Calculated properties

## tetragonal Nb₂ScSi (space group P4/mmm)
PBEsol results
remark: doubtful: the cell is unstable against strain in DFT
elastic stiffness constant C11: 164.7 GPa
elastic stiffness constant C12: 194.4 GPa
elastic stiffness constant C13: 87.77 GPa
elastic stiffness constant C33: 237.2 GPa
elastic stiffness constant C44: 63.42 GPa

## AlNiF6 (space group R-3)
PBEsol results
remark: doubtful: the cell is unstable against strain in DFT
elastic stiffness constant C11: -27.20 GPa
elastic stiffness constant C12: -115.6 GPa
elastic stiffness constant C13: -91.56 GPa
elastic stiffness constant C33: -0.97 GPa
elastic stiffness constant C44: 66.48 GPa